Computed values

According to rev-vdW-DF2//r²SCAN+rVV10, the reaction O-H* + POCl3 → O-POCl2* + HCl (first ligand exchange) on α-cristobalite SiO2(101) with 4.9 single silanols per nm² (1.63 nm² cell) (remark: r2SCAN+rVV10 missed its lab check on barriers) has a reaction barrier with respect to the adsorbed initial state of 1.50 eV, a transition state energy E_TS referenced to the non-interacting reactants of 0.90 eV and an E_a,rev (from adsorbed products) of 1.97 eV.